Simulation summary

formula & space group & system & functional & remark & result \\
\hline
Nb$_4$N$_3$ & #139 & neutral Nb vacancy (VNb), energetically preferred site on the Nb sublattice, atom removed to a reservoir of elemental niobium & r2SCAN+rVV10 on rescaled r2SCAN geometries & not checked against measurements & formation energy 1.9 eV \\
a-GaZnO (Ga:Zn = 1:5) & - & hydroxyl's O at an O vacancy holding two H (charge +2) & DFT (r2SCAN) & such values missed their lab check; a learned potential made the glass; some sites include a lasting rearrangement of the glass & size of the quadrupole coupling C_Q of ¹⁷O (mean over 7 sites) 6.11 MHz; size of the quadrupole coupling C_Q of ¹⁷O (lowest of 7 sites) 5.01 MHz; size of the quadrupole coupling C_Q of ¹⁷O (highest of 7 sites) 6.92 MHz; scatter (1σ) of the size of the quadrupole coupling C_Q of ¹⁷O (over 7 sites) 0.67 MHz \\
amorphous SiO$_2$ slab bearing 4.1 OH per square nanometer of surface & - & band of the bend of OH bonded to Si (mixed with the motion of the slab's own bonds; the 3rd highest in wavenumber of 3 such; one mode per cell) at the reacting site before the step O-H* + SiMe3(OEt) → O-SiMe2(OEt)* + CH4, simulation cell of 1.5 nm² & rev-vdW-DF2 & such values missed their lab check in r2SCAN+rVV10; one small patch, and a learned potential made the glass; less sure, as it couples to atoms that were held & harmonic wavenumber 818 cm-1 \\
otherwise uncovered (10$\bar{1}$0) surface of InN & - & reaction AlCl3(g) + NH2* → NH(AlCl2)* + HCl(g) (exchange with a surface group; the two bonds swap partners) at a surface In atom, neighbouring N atom carrying H, lateral cell area 1.61 nm² & r2SCAN+rVV10 & not checked against measurements; the surface rearranged as it relaxed & adsorption energy before reaction (negative if bound) -3.80 eV \\
bixbyite In$_2$O$_3$ & - & substitutional Ni impurity at the In site (NiIn), S$_6$ In site, charge state -1, 2 unpaired e⁻ & DFT-PBEsol & - & on-site force constant of Ni (softest direction) 7.4 eV/Å²; on-site force constant of Ni (intermediate direction) 10.1 eV/Å²; on-site force constant of Ni (stiffest direction) 10.1 eV/Å² \\
alpha-Al$_2$O$_3$ & #167 & vacancy–La complex (VO–LaAl), charge -1, spin 1/2, about C1 symmetry, nucleus: Al with 5 O at 1.82 to 2.06 Å, 2.76 Å from the atom with the most spin & DD-PBE0 on HSE06 geometries & the isotropic part lacks core polarization & isotropic ²⁷Al hyperfine coupling a 643 MHz; axial ²⁷Al hyperfine coupling b (A∥ = a + 2b) 28.5 MHz \\
wurtzite GaN & #186 & N–Sc complex (N$_{i}$–Sc$_{Ga}$), net magnetization 2 μB (q = +1), 1 μB (q = 0) & hybrid DFT (HSE06) & such barriers missed their lab check, and real ones can be far lower & Marcus capture barrier (electron capture at charge +1) 0.11 eV; Marcus capture barrier (hole capture at charge 0) 0.02 eV \\
pristine (010) facet of β-phase Ga$_2$O$_3$ & - & C atom (in CH3; bonded to 3 H, and to Ga of the surface) of reacted AlMe3 (split into C2H6Al (on Ga and O) and CH3 (on Ga)), at a coverage of 0.73/nm² & r2SCAN on r2SCAN+rVV10 geometries & the surface is metastable, as it has a lower form; other products may be lower & Bader charge of C (ground state) -0.45 e; Bader charge of C (with the core hole, counting its charge) -1.25 e; adsorbate's gain of Bader electrons with the core hole (which overstates the charge transfer) 0.39 \\
a-InZnO (In:Zn = 1:2) & - & O atom (bonded to 2 In and 2 Zn; 2.53 Å from the defect) at an O vacancy with one H 2.4 Å away (charge -1; as H on metal; the missing O was bonded to 2 In and 2 Zn; the metals nearest to the vacant site are In at 1.8 Å, Zn at 2.2 Å, In at 2.4 Å, Zn at 2.4 Å and Zn at 3.5 Å) & DFT (r2SCAN) & such values missed their lab check; a learned potential made the glass; it may ionize in a larger cell; metals trap two of the electrons, and in HSE06 such forms are almost never as stable as charge +1 & quadrupole coupling C_Q of ¹⁷O 2.74 MHz; field-gradient asymmetry η 0.17 \\
VSi$_2$ & #180 & N at a vacancy trap on the V sublattice, N coordinated by 4 Si, vacancy formation energy included, N referenced to N$_2$ gas and removed V to elemental V & r2SCAN+rVV10 on rescaled r2SCAN geometries & not checked against measurements & solution energy (without zero-point energy) 4.25 eV; solution energy (with zero-point energy from r2SCAN) 4.26 eV \\
ordered Ga$_{0.25}$Al$_{0.75}$P & #215 & interstitial B (B$_{i}$), ordered alloy, at the chemical-potential limit that minimizes the defect formation energy, μ_B = -0.2 eV referenced to the element & r2SCAN with HSE06 band edges & a lower state may be missing; an unsure finite-size correction; not checked against measurements & formation energy with Fermi level at valence band top (charge +3) 1.95 eV \\
W & #229 & randomly distributed Zr_W substitutional defects, c = 6.0/100 per lattice site & r2SCAN on PBEsol geometries & - & density of states at the Fermi level 0.36 states/(eV atom) \\
Si(001)-(2×1), bare except at the reaction site & - & reaction CH2* → CH* + H* (decomposition of an adsorbed fragment; the group's H moves to a surface Si atom that is two bonds from its site) bridging the two atoms of one dimer (Si and Si), surface supercell of 2.36 nm² & rev-vdW-DF2//r2SCAN+rVV10 & not checked against measurements & reaction energy 0.62 eV; reaction energy (to the product, at the best site found) 0.54 eV \\
cation-codoped polar orthorhombic HfO$_2$ containing Ca (3.12% of cation sites) and Ta (6.25% of cation sites) & - & fully relaxed Hf$_{29}$Ta$_2$CaO$_{64}$ supercell, one special quasi-random structure & DFT (r2SCAN) & not checked against measurements & lattice constant a 5.250 Å; lattice constant b 5.029 Å; lattice constant c 5.062 Å \\
parallel bilayer of CdI2-type ZnCl2 midway between AbC AbC and AbC BcA stacking & - & stacking sequence read from the bottom up, capital letters denote anions & HSE06-D3(BJ) on r2SCAN+rVV10 geometries & not checked against measurements; sensitive to the layer spacing, which this method didn't relax & energy relative to AbC AbC stacking 10.62 meV per unit cell \\
hydroxylated monoclinic HfO2(001), with 7.6 bridging OH per nm² & - & gain peak (mostly the O-H stretch of hydrogen-bonded OH bonded to two Hf; the higher in wavenumber of 2 such) in the infrared difference spectrum (after less before, reacting groups only, field normal to the surface, 20 cm-1 line width) of the step O-H* + MoO2Cl2 → O-MoO2Cl* + HCl, 1.1 nm² cell & r2SCAN+rVV10 & such values missed their lab check in r2SCAN+rVV10; the product may have lower forms & harmonic wavenumber 3346 cm-1 \\
H$_2$* + Cl* → HCl* + H* on CoAl(110) (Al/Co termination, precovered with 7.7 Cl per nm²) & - & A = 0.91 nm² & rev-vdW-DF2 & this method missed its lab check on clean surfaces' barriers; DFT didn't follow the whole path; the clean surface's value is doubtful; it binds differently on the clean surface & energy of the transition state less that on the clean surface, both relative to the gas 0.15 eV \\
rhombohedral BaTiO$_3$ & #160 & substitutional Rh impurity at the Ti site (RhTi) & hybrid DFT (HSE06) & less sure for a partly filled d or f shell; the carriers may be the host's own; a charge may not be stable; the host's gap is unsure & transition level above valence band (-2/-3) 3.56 eV; transition level below conduction band (-2/-3) 0.60 eV \\
SiC & #186 & substitutional Sc on the Si site at the Si-core vacancy-type Frank partial, polytype 4H, Burgers vector b = 1/4[0001], line sense ⟨11-20⟩, fault lying in (0001), best core structure located, defects 12.3 Å apart along the core & DFT (r2SCAN) & this method missed its lab check in Si; the clean core has a lower form, which was corrected for & binding energy to the dislocation (positive if they attract, Fermi level 0.57 eV above the valence band) 3.34 eV; binding energy to the dislocation (positive if they attract, Fermi level 1.74 eV above the valence band) 2.13 eV \\
Si(CH$_2$)(CH$_3$)$_3$ + NH$_3$ abstraction channel of the gas-phase Si(CH$_3$)$_4$ + NH$_2$ reaction & - & - & ωB97X-D3(BJ) & - & reaction entropy at 298 K and 1 bar 30.6 J/(mol K); zero-point contribution to the reaction enthalpy 3.7 kJ/mol \\
InGaZnO$_4$ & #10 & W–F complex (WIn–FO), with cation ordering, the In site having 6 O at 2.19 Å on average and the O site 1 Ga + 3 In at 2.15 Å on average, spin moment 1 μB at charge +3 and 2 μB at charge +2 & hybrid DFT (HSE06) & the pair isn't bound at some charges & transition level above valence band (+3/+2) 2.45 eV; transition level below conduction band (+3/+2) 0.57 eV \\
gas-phase dissociation Ti(CH2tBu)Cl3⁺ → TiCl3 + CH2tBu⁺ (rearranged) & - & - & ωB97M-V//ωB97X-D3(BJ) & not checked against measurements; the ion is at best metastable & dissociation energy at 0 K -0.71 eV \\
single Rh interstitial in bond-switching amorphous SiO$_2$ of ordinary density & - & q = +3, E$_F$ = E$_g$/2 above the VBM, average of the lowest-energy sites of all cells & PBEsol on r2SCAN geometries & not checked against measurements; the glass is a bond-switching model & solution energy (against bulk Rh) 10.75 eV; solution energy (against a free Rh atom) 4.08 eV \\
the aqueous cleavage of the Ge-Ge bond of Ge(GeH3)(OH)2-GeH3 (a cluster model of germanium) by F⁻ & - & 4 further explicit waters, etchant at 1 mol/L, associative path & B3LYP-D4/C-PCM & this method missed its lab check; ωB97M-V's barriers for Ge and SiGe are far above those from measured etch rates & Gibbs energy rise at 25 °C (between the two points that set ωB97M-V's barrier) 114.7 kJ/mol \\